Simulation summary

Calculations on SnSi7C8 (R3m) (-1% biaxial strain parallel to (0001)) with r²SCAN yield a relative change in the (0001) interplanar spacing of 0.208 %.